Simulation summary

Formula & Symmetry & System & Theory & Thermopower of the undoped material at 900 K [uV/K] \\
\hline
ilmenite-type VCuO3 & R-3 & temperature: 900, bands: hse06 & Boltzmann transport at a constant relaxation time (r²SCAN's bands fitted to HSE06's, with spin-orbit coupling) & -248 \\